According to GGA-PBEsol, a free-standing 1.13 nm thick (111) film of Pt (Fm-3m) (5 atomic layers, with 7.5 N atoms/nm² adsorbed in an ordered layer on the top face) (remark: not checked against measurements; the adsorbed layer is unstable against desorbing as molecules) has a nitrogen adsorption energy ΔE<sub>ads</sub> per adatom (referenced to ½ N<sub>2</sub>, negative if favorable, without zero-point correction) of 0.50 eV.